Computed values

Gd2UO4Se (R-3m, No. 166) by PET-OMat, harmonic (on a structure that the potential relaxed and DFT didn't) → lowest optical phonon at Γ (negative if imaginary) by a learned potential 80 cm⁻¹, highest phonon at Γ without the LO shift by a learned potential 461 cm⁻¹, lowest phonon among the waves that double the cell (negative if imaginary) by a learned potential 39 cm⁻¹, most imaginary phonon (negative, or 0 if there is none) by a learned potential 0 cm⁻¹, top of the phonon spectrum by a learned potential 488 cm⁻¹, mean phonon frequency by a learned potential 241 cm⁻¹
MgIn3 (Pmmn, No. 59) by GGA-PBE → formation energy 0.0 eV per atom
B3AsO6 (P31m, No. 157) by r2SCAN+rVV10 → volume 10 Å³ per atom
K2Ti2Sb2O (I4/mmm) by r²SCAN → largest atomic moment 0.57 μB, magnetisation 0.00 T, size of the spin polarisation at Fermi level 0.0 %, lead of parallel spins over the best other order -15 meV per magnetic atom
Na3Ge (P63/mmc, No. 194) by GGA-PBE → formation energy 0.0 eV per atom
Ta3Nb2ReRu4 (R-3m, No. 166) by GGA-PBE → net magnetic moment 0.0 μB per atom
TiSi2-type titanium digermanide by r²SCAN → net magnetic moment 0.0 μB per atom
CaFe5O8 (I-4m2, No. 119) by r2SCAN+U → net magnetic moment 1.1 μB per atom
ordered CuTe0.5S1.5 (Cc, No. 9) by HSEsol → theoretical band gap 1.7 eV
TaPtGa (F-43m) by GGA-PBE → formation energy -0.6 eV per atom
Sc4Sn3S12 (P2/m, No. 10) by r²SCAN → formation energy -1.3 eV per atom
ZrCu2Si2 (I4/mmm, No. 139) by r²SCAN → net magnetic moment 0.0 μB per atom
CsCl-type RuSi (Pm-3m) by r²SCAN → bulk modulus 281 GPa
KNa2Sb (Fm-3m) by GGA-PBE → density 2.90 g/cm³, energy above competing phases 5 meV/atom, cohesive energy 1.87 eV/atom
A-site-ordered perovskite YCu3Mn4O12 (Im-3) by r²SCAN → density 6.07 g/cm³, cohesive energy 5.06 eV/atom, states at Fermi level 0.20 per eV per atom
CsAgS (P213) by r²SCAN → net magnetic moment 0.0 μB per atom
Be2Fe(PO4)2 (P-4, No. 81) by r2SCAN+U → formation energy -2.5 eV per atom
LiSc2Cl6 (P42/mnm, No. 136) by r²SCAN → formation energy -2.3 eV per atom
NaPbFe2O6 (P1, No. 1) by r²SCAN (remark: the magnetic order is undecided) → net magnetic moment 0.0 μB per atom
Ac4Cu3IrO12 (P-1) by r²SCAN → density 9.72 g/cm³, cohesive energy 5.64 eV/atom, states at Fermi level 0.112 per eV per atom
LuPdAs (P-62m, No. 189) by r²SCAN → volume 18 Å³ per atom
BaMn2Sb2 (I4/mmm, No. 139) by r²SCAN → bulk modulus 40 GPa
LaMnFeSi2 (I-4m2) by r²SCAN → largest atomic moment 3.31 μB, magnetisation 0.00 T, size of the spin polarisation at Fermi level 0.0 %, lead of parallel spins over the best other order -80 meV per magnetic atom
TmMgPt2 (Fm-3m, No. 225) by GGA-PBE → volume 19 Å³ per atom
LiMnRe3O12 (Pm, No. 6) by PBE+U → density 3.37 g/cm³
BaSO4 (F-43m) by r²SCAN → theoretical band gap 5.0 eV
KPd2As2 (I4/mmm, No. 139) by r²SCAN → volume 22 Å³ per atom
LiFe2F6 (P2) by r2SCAN+U (remark: the magnetic order is undecided) → largest atomic moment 4.08 μB, magnetisation 0.46 T, lead of parallel spins over the best other order -20 meV per magnetic atom
KCrPO4 (Fdd2, No. 43) by r2SCAN+U+rVV10 → density 3.55 g/cm³
K2FeO3 (Cmcm, No. 63) by r²SCAN → lead of parallel spins over the best other order -0.9 meV per magnetic atom
potassium tetrafluoropalladate(II) (K2PdF4) (C2/m, No. 12) by r²SCAN → formation energy -2.4 eV per atom
ScTi2Cl6 (C2) by r2SCAN+U+rVV10 → net magnetic moment 0.1 μB per atom